Simulation summary

r2SCAN+rVV10 predicts that La3SbTe2 (Immm, orthorhombic) has a mass density of 6.43 g/cm3, an E_compound − E_competing phases of -2 meV/atom, a cohesive energy E_c of 5.16 eV per atom and an electronic DOS g(E_F) of 0.53 per eV per atom. PBEsol gives the barium copper gold telluride BaCu3AuTe2 (P4/nmm, tetragonal) a mass density of 8.60 g/cm3, an E_compound − E_competing phases of 80 meV/atom and an electronic DOS g(E_F) of 0.11 per eV per atom. r²SCAN predicts that the rubidium tin oxide Rb2Sn2O3 (P42/nnm, tetragonal) has a mass density of 4.67 g/cm3, an E_compound − E_competing phases of -62 meV/atom and a cohesive energy E_c of 3.93 eV per atom. r²SCAN predicts that the strontium titanium oxide Sr3Ti3O8 (Cmmm, orthorhombic) has a mass density of 4.96 g/cm3, an E_compound − E_competing phases of 14 meV/atom, a cohesive energy E_c of 6.31 eV per atom and an electronic DOS g(E_F) of 0.22 per eV per atom. PBEsol gives cubic cadmium peroxide a mass density of 6.45 g/cm3 and an E_compound − E_competing phases of 183 meV/atom. r²SCAN gives CsCuS2 (Cmcm) a mass density of 3.06 g/cm3, an E_compound − E_competing phases of 57 meV/atom and a cohesive energy E_c of 3.33 eV per atom. r²SCAN gives the magnesium osmium oxide MgOs2O6 (C2/m, monoclinic) a mass density of 8.51 g/cm3, an E_compound − E_competing phases of 50 meV/atom and a cohesive energy E_c of 5.42 eV per atom. r2SCAN+rVV10 predicts that the lead selenide PbSe4 (P21, monoclinic) has a mass density of 6.13 g/cm3, an E_compound − E_competing phases of 29 meV/atom and a cohesive energy E_c of 3.02 eV per atom. r2SCAN+rVV10 predicts that the tungsten aluminum boride W2AlB2 (P4/mbm, tetragonal) has a mass density of 12.82 g/cm3, an E_compound − E_competing phases of 4 meV/atom, a cohesive energy E_c of 6.98 eV per atom and an electronic DOS g(E_F) of 0.35 per eV per atom. r2SCAN+U gives the cadmium manganese oxide Cd3MnO4 (Pm-3m, cubic) a mass density of 7.51 g/cm3 and an E_compound − E_competing phases of 32 meV/atom. r²SCAN predicts that the cobalt aluminum silicide CoAlSi (Pnma, orthorhombic) has a mass density of 5.27 g/cm3, an E_compound − E_competing phases of 225 meV/atom, a cohesive energy E_c of 4.54 eV per atom and an electronic DOS g(E_F) of 0.31 per eV per atom. r²SCAN gives the lanthanum yttrium oxide La2Y2O5 (R-3m, rhombohedral) a mass density of 6.51 g/cm3, an E_compound − E_competing phases of 60 meV/atom, a cohesive energy E_c of 6.82 eV per atom and an electronic DOS g(E_F) of 0.16 per eV per atom. r²SCAN gives the palladium cadmium arsenide PdCdAs (F-43m, cubic) a mass density of 8.23 g/cm3, an E_compound − E_competing phases of 115 meV/atom, a cohesive energy E_c of 2.92 eV per atom and an electronic DOS g(E_F) of 0.39 per eV per atom. r²SCAN gives YMo2Si (Cmcm) a mass density of 6.59 g/cm3, an E_compound − E_competing phases of 143 meV/atom, a cohesive energy E_c of 5.32 eV per atom and an electronic DOS g(E_F) of 0.82 per eV per atom. r²SCAN predicts that Sr2Al intermetallic (C2/m, monoclinic) has a mass density of 2.65 g/cm3, an E_compound − E_competing phases of 21 meV/atom, a cohesive energy E_c of 2.55 eV per atom and an electronic DOS g(E_F) of 0.76 per eV per atom. r²SCAN predicts that MoSb2O6 (Aea2) has a mass density of 5.59 g/cm3, an E_compound − E_competing phases of 24 meV/atom and a cohesive energy E_c of 4.79 eV per atom. r²SCAN predicts that the scandium aluminum nitride ScAl3N4 (P63mc, hexagonal) has a mass density of 3.34 g/cm3 and a cohesive energy E_c of 5.89 eV per atom. r²SCAN predicts that AuCu3-type YSn3 (Pm-3m, cubic) has a mass density of 7.14 g/cm3, an E_compound − E_competing phases of 82 meV/atom, a cohesive energy E_c of 3.87 eV per atom and an electronic DOS g(E_F) of 0.60 per eV per atom. r2SCAN+U predicts that MgBeTi2V2O8 (C2221, orthorhombic) has a mass density of 4.29 g/cm3. r2SCAN+rVV10 gives TeO2 (tellurium dioxide) (Cmc21, orthorhombic) a mass density of 5.90 g/cm3, an E_compound − E_competing phases of 180 meV/atom and a cohesive energy E_c of 3.67 eV per atom. In the lab, TeO2 (P41212) shows a density of 6.02 g/cm³ (298 K) and a cohesive energy of 241.8 kcal/mol. r2SCAN+rVV10 predicts that TeSe2 (C2/m, monoclinic) has a mass density of 5.64 g/cm3, an E_compound − E_competing phases of 23 meV/atom and a cohesive energy E_c of 2.63 eV per atom. r2SCAN+rVV10 predicts that La2ZrS5 (Pnma) has a mass density of 5.02 g/cm3, an E_compound − E_competing phases of -71 meV/atom and a cohesive energy E_c of 6.06 eV per atom. In the lab, it shows a density of 5.05 g/cm³. r²SCAN predicts that Mg3TiWN5 (Cm) has a mass density of 6.26 g/cm3, an E_compound − E_competing phases of 118 meV/atom, a cohesive energy E_c of 5.33 eV per atom and an electronic DOS g(E_F) of 0.08 per eV per atom. r2SCAN+rVV10 predicts that HgSO4 (mercuric sulfate) (Pmn21, orthorhombic) has a mass density of 6.53 g/cm3, an E_compound − E_competing phases of -80 meV/atom and a cohesive energy E_c of 3.73 eV per atom. When HgSO4 (Pmn21) is measured, the density is 6.47 g/cm³ (rhombic, 293 K).